Calculated properties

o-HfO$_2$ (space group Pca2$_1$), nitrogen replacing oxygen next to titanium replacing hafnium, defect charge 0, S = 1/2, O position (3 × Hf, d$_{avg}$ = 2.10 Å), ~C1 point symmetry by HSE06 (remark: this charge is never the stable one; the electron may be partly the host's own) -> net spin on all the Hf atoms -0.01 electrons, net spin on all the N atoms 0.85 electrons, net spin on all the O atoms 0.18 electrons, net spin on all the Ti atoms -0.02 electrons
AlN, calcium replacing aluminum next to interstitial hydrogen, spin magnetic moments of 0 and 1 μB in charge states 0 and -1, respectively, metastable in charge state -1 by DD-r2SCAN (remark: one charge is never the lowest (negative U); such values missed their lab check) -> relaxation energy (charge 0, from the geometry of charge -1) 3.73 eV
amorphous Al2O3 with 7.2 OH per nm², Mo atom (bonded to 5 Cl, and to O of the surface) of intact adsorbed MoCl5, coverage 0.90 per nm² by r2SCAN ΔSCF on r2SCAN+rVV10 geometries (remark: not checked against measurements; one small patch, and a learned potential made the glass; the surface is metastable, as it has a lower form; less sure, as electrons probably drifted into a level that the hole pulls down; about the mean of a spin-split line; less sure for a transition metal in a compound) -> core-level Mo 3d5/2 binding-energy shift (relative to Mo bonded to 6 C in gaseous hexacarbonylmolybdenum) 2.34 eV, final-state (screening) part of the Mo 3d5/2 shift (relative to Mo bonded to 6 C in gaseous hexacarbonylmolybdenum) -1.18 eV
β-phase Ga$_2$O$_3$ (010) facet with a hydroxyl layer of 5.8 terminally bound and 5.8 bridge-bonded OH per nm², surface O atom (bonded to 2 Ga, and to Ga of the adsorbate; 1.8 Å below the adsorbate-free surface's top heavy atom) beside the adsorbed product of the step O-GaEt2* + N2O → O-GaEt(OEt)* + N2 (earlier: GaEt3 binds at O-H and loses Et as C2H6), adsorbed at an areal density of 0.73/nm² by r2SCAN on r2SCAN+rVV10 geometries (remark: the product may have lower forms) -> Bader charge of O (ground state) -1.29 e, Bader charge of O (with the core hole, counting its charge) -0.78 e
SiH$_3$CH$_3$(ads) → SiH$_2$CH$_3$(ads) + H(ads) on TiSi$_2$(111) (C54 phase, Si termination, I precoverage 5.9 nm⁻²), supercell area of 1.36 nm² by harmonic transition-state theory on r2SCAN+rVV10//rev-vdW-DF2 (remark: the same calculation in rev-vdW-DF2 missed its lab check on clean surfaces' barriers; the surface itself rearranges; the layer has a lower arrangement that the search missed; the layer rearranges into a higher form than its reference, and a lower one may exist) -> log10 of the backward rate constant in s⁻¹ (300 °C, per site at unit coverages) 6.0
gas-phase dissociation BMe2(hfac) → BMe2 + hfac, hfac: hexafluoroacetylacetonato by B2GP-PLYP-D3(BJ)//ωB97X-D3(BJ) (remark: not checked against measurements) -> bond dissociation energy at 0 K 5.72 eV
polar orthorhombic (Pca21) ZrO2 with Zn on 3.12% of the cation sites and compensating vacancies on 1.56% of the O sites, clamped to the polar phase's (001) plane at -2% biaxial strain, in its own lowest orientation, one quasi-random Zr31ZnO63 cell by r2SCAN+rVV10 -> effective coordination number of Zn 4.8, mean bond length of Zn 2.078 Å, effective coordination number of Zr 6.6, mean bond length of Zr 2.140 Å, effective coordination number of O 3.4, mean bond length of O 2.138 Å
the reaction ZrCp2Cl2* + AlI3* → ZrCp2Cl* + AlClI3* on Al-terminated D023-ZrAl3(110) by RPBE//rev-vdW-DF2 (remark: a lower minimum lies just before the saddle; only an estimate, as no saddle converged; further bonds break past the saddle) -> activation barrier from the separately adsorbed reactants 0.71 eV
Ti substituting for Ru at the Σ7 (321)[-111] symmetric tilt grain boundary in CsCl-type RuAl, one solute atom per 1.00 nm² by PBEsol (remark: not checked against measurements) -> Rice-Wang change in the work of separation per solute atom (negative if embrittling) (solute at its most stable site on either fracture surface) -0.14 eV
cyclic C(O)CH$_2$CH$_2$CHCHCH$_2$CH$_2$CH adsorbed on the Pt(111) surface by rev-vdW-DF2 (remark: this method missed its lab check) -> formation energy (against H2O(g), CH4(g) and H2(g)) 6.88 eV
S migration along the Σ9 (114)[1$\bar{1}$0] symmetrical tilt grain boundary in fcc Ir by r2SCAN (remark: this method missed its lab check) -> segregation energy from its most stable site in bulk Ir (negative if bound) -1.72 eV
SiH$_3$Cl* → SiH$_3$* + Cl* on the Si-terminated MnP-type RhSi(011) surface (b < a < c setting) with 12.6 Si nm⁻² preadsorbed, supercell area of 1.58 nm² by optB88-vdW//rev-vdW-DF2 (remark: the same calculation in rev-vdW-DF2 missed its lab check on clean surfaces' barriers; the search may have missed a lower arrangement of the layer) -> activation barrier from the adsorbed reactant 0.53 eV, energy of the transition state relative to the gas-phase reactant 0.11 eV
an adlayer of atomic P on Al-terminated NiAl(100), 1.0 nm² cell by RPBE//rev-vdW-DF2 (remark: not checked against measurements; at best metastable in rev-vdW-DF2) -> mean formation energy per adsorbate (16.1 per nm², against PH3(g) and H2(g)) -0.12 eV
amorphous indium gallium zinc oxide with an atomic ratio of In:Ga:Zn = 1:2:1, O atom (neighbours Ga at 1.84 Å (which has 5 O), Ga at 1.86 Å (4 O), In at 2.15 Å (5 O)), quenched structure 6, no defects, broadening of 1 eV, energy axis shifted so the ZnO peak matches experiment by r2SCAN with half a core hole (remark: not checked against measurements; a learned potential made the glass) -> peak cross-section of the O K-edge absorption (1st of 3 peaks) 0.73 Mb, peak cross-section of the O K-edge absorption (2nd of 3 peaks) 1.30 Mb, peak cross-section of the O K-edge absorption (3rd of 3 peaks) 0.36 Mb
a free-standing (001) film of 6 cation layers cut from monoclinic (P21/c) HfO2, 2×1 cell, bare, doped with 1 Ba for Hf and 1 O vacancy per 53 Å² cell, dopants in the outermost cation layer by LDA on r2SCAN+rVV10 geometries (remark: the same calculation in r2SCAN+rVV10 missed its lab check; includes a lasting rearrangement of the host) -> segregation energy from the film's middle (negative if favorable) -4.211 eV per Ba
MeOH adsorbed on InP(100)-(2×2), ending in P dimers with one H each, coverage 0.72 per nm², intact by rev-vdW-DF2//r2SCAN+rVV10 (remark: not checked against measurements) -> adsorption energy (negative if bound) -0.43 eV
amorphous indium gallium zinc oxide with an atomic ratio of In:Ga:Zn = 2:1:3, Ga atom (bonded to 4 O; 3.06 Å from the defect) at interstitial H (charge -1; as a hydroxyl; nearest metals Zn at 2.3 Å, Zn at 2.4 Å, Zn at 2.5 Å, Zn at 2.6 Å and In at 2.8 Å) by HSE06 on r2SCAN geometries (remark: such values missed their lab check; a learned potential made the glass; metals trap two of the electrons, and in HSE06 such forms are almost never as stable as charge +1; includes a lasting rearrangement of the glass) -> quadrupole coupling C_Q of ⁷¹Ga 14.4 MHz
amorphous phase of GeS$_2$, reaction Ge-S + HBr → Ge-Br + H-S of one molecule with one Ge-S bond, in the product state after cleavage of one typical Ge–S bond (length 2.22 Å, Ge–S–Ge angle 106°, Ge center bound to 4 S, departing S to 2 Ge) by r2SCAN+rVV10 (remark: a learned potential made the glass) -> distance from the attacked Ge to the leaving S 3.44 Å, distance from the attacked Ge to the molecule's Br 2.31 Å, distance from the molecule's Br to the transferred H 2.80 Å, distance from the leaving S to the transferred H 1.35 Å
single Cs atom on freestanding monolayer 1H-MoTe$_2$ with a V_Mo defect, at its landing site by r2SCAN+rVV10 (remark: this method missed its lab check) -> distance from the sheet's mid-plane 4.78 Å
Al$_7$GaN$_8$ (space group Cm), potassium replacing gallium, ordered alloy by HSE06 -> distance from the K atom to its nearest neighbour, N (charge -1) 2.28 Å, displacement of the K atom from the lattice site (charge -1) 0.18 Å, distance from the K atom to its nearest neighbour, N (charge -2) 2.35 Å, displacement of the K atom from the lattice site (charge -2) 0.12 Å
amorphous GaZnO_x (Ga/Zn = 1/1), Ga atom (with a share of the trapped electrons; neighbours O at 1.87, 1.90 and 1.93 Å; nearest metal Ga at 2.71 Å; 1.58 Å from the defect) at an O vacancy (charge 0; the missing O was bonded to 2 Ga and 1 Zn; nearest metals Ga at 1.2 Å, Ga at 1.6 Å, Zn at 2.1 Å, Zn at 2.8 Å and Ga at 3.2 Å) by LAK on r2SCAN geometries (remark: such values missed their lab check; a learned potential made the glass) -> quadrupole coupling C_Q of ⁷¹Ga -13.9 MHz, field-gradient asymmetry η 0.81
thermal ALD of Mo on Mo(111) using CpMo(CO)2(NO) followed by O$_3$, doses: 10 Pa for 2 s then 100 Pa for 10 s, with 5 s purges by a mean-field microkinetic model on rev-vdW-DF2 (worse than guessing on published processes) (remark: this model missed its lab check; the growth of metal is probably false, as such processes give oxides; the precursor already loosens a ligand as it lands; the model has no sink for the precursor's carbon, so any that stays limits growth; saturation is unsure, as dense layers rebuild the surface; no growth of Mo, with solid MoO2 favoured; that may be false, as this functional puts deposition too far uphill) -> net Mo growth per cycle (100 °C) 0.00 atoms/nm², net Mo growth per cycle (200 °C) 0.00 atoms/nm²
amorphous InGaO_x (In/Ga = 2/1), In atom (neighbours O at 2.02, 2.03, 2.10 and 2.10 Å; nearest metal Ga at 3.14 Å; 2.27 Å from the defect) at an O vacancy (charge +2; the missing O was bonded to 3 In and 1 Ga; nearest metals In at 2.3 Å, Ga at 2.4 Å, In at 2.5 Å, In at 3.2 Å and Ga at 3.5 Å) by r2SCAN (remark: such values missed their lab check, which had only other elements; a learned potential made the glass) -> quadrupole coupling C_Q of ¹¹⁵In 325 MHz, field-gradient asymmetry η 0.46
Pt$_2$Si (space group I4/mmm), under [001] uniaxial tensile stress by r2SCAN -> distance between the Pt-Pt neighbours that the load stretches most (at 12.5% tensile strain) 3.352 Å, distance between the Pt-Pt neighbours that the load stretches most (at 15% tensile strain) 3.426 Å